C14 SrMg2 in P63/mmc, (10-10) surface, 16.7 Å film / PBEsol / density of states within about 0.2 eV of the Fermi level 0.837 states/eV per atom
tetragonal Si<sub>3</sub>CGe<sub>2</sub> in I-4m2 / PBE (remark: doubtful) / density of states within about 0.2 eV of the Fermi level 0.076 states/eV per atom